Computed values

Within GFN1-xTB (tight binding), W3MoSe8 (Pmm2) is found to have an electron effective mass of 0.68 m_e.